DFT results

Crystal; Symmetry; System; Functional; Seebeck coefficient (1e+18 cm⁻³ doping, 300 K) [μV/K]; Seebeck coefficient (1e+19 cm⁻³ doping, 300 K) [μV/K]; Seebeck coefficient (1e+20 cm⁻³ doping, 300 K) [μV/K]
Al2SiO4F2; Pnma; electrons; r²SCAN + spin-orbit coupling; -393; -203; -63